Calculations on the (101) surface of RuRh4Al5 (P4/mmm) (11.7 Å film) with HSE06 yield a calculated band gap of 0.00 eV.
With PBEsol, we obtain for Nb2Pt (P4/nmm) a bulk modulus of 216 GPa.
With rev-vdW-DF2, we obtain for CdHgZnS3 (P1) a lattice constant a of 4.105 Å, a lattice constant b of 6.594 Å and a lattice constant c of 10.01 Å.
With LDA, we obtain for the (100) ordered In0.75Ga0.25P surface (I-42m) (8.7 Å thick film) an ionization potential of 5.41 eV.